First-principles data

| Compound | Space group | Theory | Result |
|---|---|---|---|
| (100) monoclinic Ti<sub>8</sub>HgCa<sub>3</sub>F<sub>40</sub> surface | Cm | r2SCAN | surface formation energy 0.18 J/m² |
| SbAsSe3 | Pnma | G0W0 with spin-orbit coupling | calculated E<sub>g</sub> 0.93 eV |
| (10-11) hexagonal NbHf<sub>4</sub>N<sub>5</sub> surface | P-6m2 | r2SCAN | surface formation energy 2.21 J/m² |
| tetragonal SnRh<sub>4</sub>La<sub>2</sub>Sb<sub>3</sub> | P-4m2 | r2SCAN+rVV10 | γ (most stable face and termination) 1.12 J/m² |
| monoclinic In<sub>4</sub>CdAs<sub>4</sub>Se | Cm | r2SCAN | V/N 28.6 Å³/atom |
| tetragonal La<sub>2</sub>PbO<sub>2</sub> | I4/mmm | r2SCAN+rVV10 | shear modulus 33 GPa; Young's modulus of elasticity 83 GPa |
| triclinic CuSF | P-1 | r2SCAN | maximum on-site magnetic moment 0.46 Bohr magnetons; net magnetization 0.00 T; Fermi-level spin polarization magnitude 0.00 % |
| monoclinic SnCdSbAs | Cc | HSE06 | calculated lowest direct bandgap 0.18 eV; calculated band gap with SOC 0.00 eV |